Task: estimate the r²SCAN result for a neutral vacant yttrium site in orthorhombic GdYGa₂O₆ (Pmc2₁, No. 26).
Answer: change in net magnetic moment per vacancy 1 μB

Q: What does r²SCAN give for a neutral O vacancy in Hf3ZrO8 (I-42m)?
A: The change in net magnetic moment per vacancy is 0.00 μB.

Q: What does r²SCAN give for a neutral vacant tellurium site in defect chalcopyrite zinc gallium telluride?
A: The change in net magnetic moment per vacancy is 0.00 μB.

Q: What does r²SCAN give for a neutral Cd vacancy in CsCd4As3 (P4/mmm)?
A: The change in net magnetic moment per vacancy is 0.00 μB.

Task: estimate the r²SCAN result for a neutral vacant copper site in monoclinic Cu₂ZnSiSeS₃ (Pc, No. 7).
Answer: change in net magnetic moment per vacancy 0.00 μB

Q: What does r²SCAN give for a neutral vacant lanthanum site in monoclinic CaLa₈Ir₄ (C2/m, No. 12)?
A: The change in net magnetic moment per vacancy is 0.17 μB.

Q: What does r2SCAN+rVV10 give for a neutral Se vacancy in Pb2GeTeSe2 (P3m1)?
A: The change in net magnetic moment per vacancy is 0.00 μB.

Task: estimate the r2SCAN+rVV10 result for a neutral vacant copper site in CuAu-ordered copper indium ditelluride.
Answer: change in net magnetic moment per vacancy 0.00 μB

Q: What does r²SCAN give for a neutral vacant oxygen site in wurtzite beryllia (P6₃mc, No. 186)?
A: The change in net magnetic moment per vacancy is 0.00 μB.

Q: What does r²SCAN give for a neutral vacant oxygen site in orthorhombic Y₂TiO₅ (Pnma, No. 62)?
A: The change in net magnetic moment per vacancy is 0.00 μB.

Q: What does r²SCAN give for a neutral vacant oxygen site in erbium stannate pyrochlore (remark: 4f moments left out)?
A: The change in net magnetic moment per vacancy is 0.00 μB.

Q: What does HSE06 give for a neutral vacant oxygen site in monoclinic Ca₂Ti₃O₈ (C2/m, No. 12)?
A: The change in net magnetic moment per vacancy is 0.00 μB.

Task: estimate the r2SCAN0 result for a neutral vacant silicon site in hexagonal BaHfSi₃O₉ (P6̄c2, No. 188).
Answer: change in net magnetic moment per vacancy 0.00 μB

Q: What does r²SCAN give for a neutral In vacancy in In2SbP (I-42d)?
A: The change in net magnetic moment per vacancy is 0.00 μB.

Q: What does r²SCAN give for a neutral Sc vacancy in Sc2PdAl8 (P4/mmm)?
A: The change in net magnetic moment per vacancy is 0.00 μB.

Task: estimate the r²SCAN result for a neutral vacant sulfur site in tetragonal InAsS₄ (I4̄, No. 82).
Answer: change in net magnetic moment per vacancy 0.00 μB

Q: What does r2SCAN+rVV10 give for a neutral vacant zinc site in tetragonal ordered Mg₀.₂₅Zn₀.₇₅Te (I4̄2m, No. 121)?
A: The change in net magnetic moment per vacancy is 0.00 μB.

Task: estimate the r²SCAN result for a neutral vacant oxygen site in tetragonal BaAg₂Hg₂O₄ (P4/nbm, No. 125).
Answer: change in net magnetic moment per vacancy 0.00 μB

Q: What does r²SCAN give for a neutral vacant nitrogen site in trigonal AcHf₂N₃ (P3̄m1, No. 164)?
A: The change in net magnetic moment per vacancy is 0.00 μB.

Q: What does HSE06 give for a neutral vacant oxygen site in monoclinic LaAg(CO₃)₂ (C2/c, No. 15)?
A: The change in net magnetic moment per vacancy is 0.00 μB.

Task: estimate the r²SCAN result for a neutral C vacancy in Hf2Ti3C4 (C2/m).
Answer: change in net magnetic moment per vacancy 0.00 μB

Q: What does r²SCAN give for a neutral vacant antimony site in cubic Pr₃Pt₃Sb₄ (I4̄3d, No. 220) (remark: 4f moments left out)?
A: The change in net magnetic moment per vacancy is 0.00 μB.

Task: estimate the r²SCAN result for a neutral vacant nitrogen site in tetragonal TiNb₂N (P4/nmm, No. 129).
Answer: change in net magnetic moment per vacancy 0.00 μB

Q: What does r2SCAN+rVV10 give for a neutral Mg vacancy in Mg3Al2Se6 (R-3m)?
A: The change in net magnetic moment per vacancy is 0.81 μB.